Simulation summary

1. O_i at the Σ3 (111)[11̄0] STGB in CsCl-type NiAl, area per solute atom of 0.57 nm²: RPBE (remark: not checked against measurements) segregation energy of the most favorable segregation site, with respect to an interstitial site in bulk NiAl (negative for binding) -1.21 eV